Computed values

- isolated V adatom on Al(100): transition-state theory on RPBE with r2SCAN+rVV10's prefactor (remark: the same calculation in r2SCAN+rVV10 missed its lab check on barriers; the prefactor is assumed, and may be tenfold off) rate per path of exchange with a surface atom (25 °C) 2e+09 s⁻¹, rate per path of exchange with a surface atom (100 °C) 9.5e+09 s⁻¹, rate per path of exchange with a surface atom (250 °C) 5.5e+10 s⁻¹, rate per path of exchange with a surface atom (400 °C) 1.5e+11 s⁻¹
- ML TiOCl2 (structure type: NbOI2), after relaxation of an initially polar structure: r2SCAN+rVV10 (remark: not checked against measurements; another form is lower than the polar one) thickness between its outer atomic planes 3.36 Å, in-plane 2D polarization 214 pC/m, effective charge of a metal atom over its polar displacement 9.2 e
- hydroxylated monoclinic ZrO2(-111) surface carrying 4.5 bridging OH per nm², ordered monolayer of the aminosilane C12H29NSi (O-H* + R-SiMe2(NMe2) → O-SiMe2R* + HNMe2, R = octyl), coverage 2.25 molecules nm⁻², 1 per surface cell: BEEF-vdW on rev-vdW-DF2 geometries (remark: not checked against measurements; includes a rearrangement of the surface) reaction energy per molecule (from the uncoated surface and the gas, negative if favourable) -1.40 eV
- 4H-SiC(0001):H, one H per outermost Si atom, recoil ejection of C from the surface, T = 0 K, cell area A = 0.98 nm², E_recoil = 19.71 eV, outward and ⊥ surface, C bound to 4 substrate Si atoms, height −2.10 Å relative to the topmost atom, single trajectory: r2SCAN molecular dynamics force pulling the C back (at 33.01 fs) 1.76 eV/Å, force pulling the C back (at 43.8 fs) 0.49 eV/Å, force pulling the C back (at 55.57 fs) 1.08 eV/Å, force pulling the C back (at 69.99 fs) 0.20 eV/Å
- CuAu-type In0.5Ga0.5As, antimony incorporated on the gallium sublattice, ordered alloy, lowest-energy configuration for each charge state: HSE06 hybrid DFT (remark: not checked against measurements) change in formation energy at a hydrostatic volume change of -1.5% (charge +2, Fermi level at the valence band top) 110 meV, change in formation energy at a hydrostatic volume change of +1.5% (charge +2, Fermi level at the valence band top) -107 meV, change in formation energy at -2% biaxial strain in the (001) plane (charge +2, Fermi level at the valence band top) 292 meV, change in formation energy at +2% biaxial strain in the (001) plane (charge +2, Fermi level at the valence band top) -203 meV, change in formation energy at -1% strain under uniaxial stress along [100] of the tetragonal cell (charge +2, Fermi level at the valence band top) 147 meV, change in formation energy at +1% strain under uniaxial stress along [100] of the tetragonal cell (charge +2, Fermi level at the valence band top) 2 meV
- ZnTe, germanium incorporated on the tellurium sublattice, charge -2, defect conc. 1E20 cm-3, w/o free-carrier scattering: r2SCAN + T-matrix and Boltzmann transport (remark: this method missed its lab check on dopants that give free carriers; the defect's scattering is probably a little low; the change in the bonds probably reaches beyond the atoms calculated) mean phonon-defect scattering rate from the force-constant change alone (0.5 THz) 0.028 ns⁻¹, mean phonon-defect scattering rate from the force-constant change alone (1 THz) 1.3 ns⁻¹, mean phonon-defect scattering rate from the force-constant change alone (1.5 THz) 44 ns⁻¹, mean phonon-defect scattering rate from the force-constant change alone (2 THz) 36 ns⁻¹
- originally bare NbN(100) in which 10.3 N per nm² were replaced by 3 F apiece, reaction N(surface) + 3 HF(g) → 3 F(surface) + NH3(g), in-plane supercell area: 0.78 nm2: rev-vdW-DF2//r2SCAN+rVV10 (remark: not checked against measurements; a rebuilt layer, which a real surface needn't reach; the slab may be too thin) mean reaction energy (from zero up to this coverage) -2.12 eV, mean reaction energy (from 7.7 per nm² up to this coverage) -0.82 eV
- amorphous indium-gallium oxide (1:2 In:Ga), O atom (neighbours Ga at 1.80 Å (which has 4 O), Ga at 1.85 Å (4 O), In at 2.39 Å (6 O)), sample 6, generated by quenching, no defect introduced, smeared by 1 eV, energy axis anchored to the peak position measured for ZnO: LAK with a full core hole on r2SCAN geometries (remark: such values missed their lab check; a learned potential made the glass) onset of the O K-edge absorption (where the cross-section reaches 0.25 Mb) 532.22 eV, centroid of the O K-edge absorption (over 528 to 548 eV) 538.30 eV, peak energy of the O K-edge absorption (1st of 3 peaks) 534.5 eV, peak energy of the O K-edge absorption (2nd of 3 peaks) 541.8 eV, peak energy of the O K-edge absorption (3rd of 3 peaks) 545.3 eV
- bare Mo(110), intact adsorbed Ta(NtBu)(NEt2)3, coverage 0.65 per nm²: r2SCAN on r2SCAN+rVV10 geometries work function with the adsorbate 3.01 eV
- clean AlN(10-10), etch step SF4(g) → 2 F (each on 1 Al) + SF2 (on 1 N), with the surface's Al-N formed, and Al-N parted (SF4 breaking its S-F bond), lateral cell size: 0.93 nm²: r2SCAN+rVV10 (remark: not checked against measurements; crowded by its periodic images; no saddle was found) activation barrier (from the start of the path) 0.00 eV
- COOH/Ru(0001) precovered with cod at a density of 1.3 nm⁻², 1.59 nm² cell, cod: 1,5-cyclooctadiene: RPBE//rev-vdW-DF2 (remark: the same calculation in rev-vdW-DF2 missed its lab check on clean surfaces) formation energy (against H2O(g), CH4(g) and H2(g)) 1.81 eV
- amorphous gallium-zinc oxide (2:1 Ga:Zn), O atom (bonded to 2 Ga and 1 Zn; 2.80 Å from the defect) at an O vacancy holding two H (charge +2; as one H on metal and a hydroxyl; the missing O was bonded to 2 Ga and 1 Zn; nearest metals Ga at 1.8 Å, Ga at 1.9 Å, Zn at 3.2 Å, Ga at 3.4 Å and Ga at 3.5 Å): r2SCAN meta-GGA (remark: such values missed their lab check; a learned potential made the glass) quadrupole coupling C_Q of ¹⁷O 4.02 MHz, field-gradient asymmetry η 0.68
- rearranged fluorinated h-La2O3(0001) (with F) with 0.8 nm⁻² of O each swapped for 2 F, reaction O(surface) + F2(g) → 2 F(surface) + 1/2 O2(g), in-plane supercell area: 1.20 nm2: RPBE//r2SCAN+rVV10 (remark: not checked against measurements) mean reaction energy (from zero up to this coverage) -4.12 eV
- a Se vacancy with added 2 H near the interface of amorphous Al2O3 on monolayer WSe2, 1.6 Å into the monolayer WSe2 from interface 1: HSE06+D3(BJ) (remark: one site in one model; this method missed its lab check) isotropic W-183 hyperfine coupling of the atom with the most spin (charge state +1) -2.0 MHz
- hydroxylated anatase TiO2(001), with 4.7 terminal OH per nm², reaction OH* + H2O2 → OOH* + H2O (surface group's replacement), 1.28 nm² cell: transition-state theory on r2SCAN+rVV10 (remark: not checked against measurements; a higher saddle may lie on the way; the products lie above the transition state) log10 of the rate of crossing the barrier in s⁻¹ (from the gas at 1 Torr, per free site, 200 °C) 4.2, log10 of the rate of crossing the barrier in s⁻¹ (from the gas at 1 Torr, per free site, 300 °C) 3.6, log10 of the rate of crossing the barrier in s⁻¹ (from the gas at 1 Torr, per free site, 400 °C) 3.3, log10 of the rate constant of crossing the barrier in s⁻¹ (from the adsorbed state, 100 °C) 6.2, log10 of the rate constant of crossing the barrier in s⁻¹ (from the adsorbed state, 200 °C) 7.6, log10 of the rate constant of crossing the barrier in s⁻¹ (from the adsorbed state, 300 °C) 8.6
- amorphous gallium-zinc oxide (1:1 Ga:Zn), O atom (bonded to 2 Ga and 2 Zn; 3.14 Å from the defect) at an O vacancy with one H 2.5 Å away (charge -1; as H on metal; the missing O was bonded to 1 Ga and 2 Zn; the metals nearest to the vacant site are Ga at 1.6 Å, Zn at 1.7 Å, Zn at 2.2 Å, Ga at 2.9 Å and Ga at 3.3 Å): r2SCAN meta-GGA (remark: such values missed their lab check; a learned potential made the glass; metals trap two of the electrons; the sign means little, as η is near 1) quadrupole coupling C_Q of ¹⁷O 2.97 MHz, field-gradient asymmetry η 0.95